r2SCAN meta-GGA predicts that AcCd5 in P6/mmm has an absorptive part of the interband relative permittivity at 0.5 eV of 51, an absorptive part of the interband relative permittivity at 0.75 eV of 33, an absorptive part of the interband relative permittivity at 1 eV of 40, an absorptive part of the interband relative permittivity at 1.25 eV of 43, an absorptive part of the interband relative permittivity at 1.5 eV of 37 and an absorptive part of the interband relative permittivity at 2 eV of 30.

r2SCAN meta-GGA predicts that Ti8CN4 in R-3m has an absorptive part of the interband relative permittivity at 3 eV of 12 and an absorptive part of the interband relative permittivity at 5 eV of 7.8.

r2SCAN meta-GGA predicts that Ir5Ga6 in Immm has an absorptive part of the interband relative permittivity at 3 eV of 13 and an absorptive part of the interband relative permittivity at 5 eV of 7.3.

r2SCAN meta-GGA predicts that Th7Ni3 in P63mc has an absorptive part of the interband relative permittivity at 3 eV of 13 and an absorptive part of the interband relative permittivity at 5 eV of 7.3.

r2SCAN meta-GGA predicts that Ti2NbGa in P4/mmm has an absorptive part of the interband relative permittivity at 3 eV of 17 and an absorptive part of the interband relative permittivity at 5 eV of 7.7.

r2SCAN meta-GGA predicts that CuAgAl in I4mm has an absorptive part of the interband relative permittivity at 3 eV of 13 and an absorptive part of the interband relative permittivity at 5 eV of 4.4.

r2SCAN meta-GGA predicts that Cu3SiS4 in Pmn21 has an absorptive part of the interband relative permittivity at 0.5 eV of 20, an absorptive part of the interband relative permittivity at 0.75 eV of 8.4, an absorptive part of the interband relative permittivity at 1 eV of 3.8, an absorptive part of the interband relative permittivity at 1.25 eV of 1.3, an absorptive part of the interband relative permittivity at 1.5 eV of 0.88 and an absorptive part of the interband relative permittivity at 2 eV of 0.65.

r2SCAN meta-GGA predicts that YFe8Al4 in I4/mmm has an absorptive part of the interband relative permittivity at 0.5 eV of 88, an absorptive part of the interband relative permittivity at 0.75 eV of 63, an absorptive part of the interband relative permittivity at 1 eV of 52, an absorptive part of the interband relative permittivity at 1.25 eV of 42, an absorptive part of the interband relative permittivity at 1.5 eV of 32 and an absorptive part of the interband relative permittivity at 2 eV of 18.

r2SCAN meta-GGA predicts that Mg2Rh5Si2As in P4/mbm has an absorptive part of the interband relative permittivity at 3 eV of 12 and an absorptive part of the interband relative permittivity at 5 eV of 8.1.

r2SCAN meta-GGA gives ordered TiNi2Ga0.5Al0.5 in P-3m1 an absorptive part of the interband relative permittivity at 3 eV of 21 and an absorptive part of the interband relative permittivity at 5 eV of 6.3.

r2SCAN meta-GGA predicts that Zr2RhZn2In6 in P4/mmm has an absorptive part of the interband relative permittivity at 3 eV of 16 and an absorptive part of the interband relative permittivity at 5 eV of 11.

r2SCAN meta-GGA gives Pd15GaBi4 in P4/mmm an absorptive part of the interband relative permittivity at 0.5 eV of 36, an absorptive part of the interband relative permittivity at 0.75 eV of 26, an absorptive part of the interband relative permittivity at 1 eV of 35, an absorptive part of the interband relative permittivity at 1.25 eV of 33, an absorptive part of the interband relative permittivity at 1.5 eV of 37 and an absorptive part of the interband relative permittivity at 2 eV of 36.

r2SCAN meta-GGA gives Sc2Pt3Cu4 in C2/m an absorptive part of the interband relative permittivity at 3 eV of 18 and an absorptive part of the interband relative permittivity at 5 eV of 9.3.

r2SCAN meta-GGA gives Ti3PN in Cmcm an absorptive part of the interband relative permittivity at 0.5 eV of 59, an absorptive part of the interband relative permittivity at 0.75 eV of 50, an absorptive part of the interband relative permittivity at 1 eV of 42, an absorptive part of the interband relative permittivity at 1.25 eV of 33, an absorptive part of the interband relative permittivity at 1.5 eV of 30 and an absorptive part of the interband relative permittivity at 2 eV of 22.

r2SCAN meta-GGA predicts that V6Mo5Sb in Immm has an absorptive part of the interband relative permittivity at 3 eV of 26 and an absorptive part of the interband relative permittivity at 5 eV of 13.

r2SCAN meta-GGA gives Sc6SbS4 in Cmcm an absorptive part of the interband relative permittivity at 0.5 eV of 79, an absorptive part of the interband relative permittivity at 0.75 eV of 49, an absorptive part of the interband relative permittivity at 1 eV of 32, an absorptive part of the interband relative permittivity at 1.25 eV of 27, an absorptive part of the interband relative permittivity at 1.5 eV of 20 and an absorptive part of the interband relative permittivity at 2 eV of 7.6.